DFT results

| Crystal | System | Functional | Remark | Impurity segregation energy at its preferred segregation site, relative to its preferred site in bulk copper (negative if bound) [eV] |
|---|---|---|---|---|
| Ti solute at the Σ13(431)[1̄11] symmetric tilt grain boundary of fcc Cu | 1.02 solute atoms per nm² | r2SCAN | this method missed its lab check | -0.64 |